First-principles data

At the r2SCAN meta-GGA level, Ti4NbCo3 (space group P4/mmm) shows a computed band gap of 0.0 eV.
According to HLE17, CuGaSe2 (space group P3m1) has a computed band gap of 0.0 eV. When CuGaSe2 (I-42d) is measured, the band gap is 1.6 eV.